Calculated properties

Compound  Space group  Method  Elastic constant (C46) [GPa]
Ba8Rh2O  C2/m  r2SCAN+rVV10  -2.4